Computed values

r²SCAN predicts that WMnMoAl in F-43m (in the unit cell of WMnFeAl) (remark: without LO-TO splitting) has a highest zone-center phonon of 417 cm-1.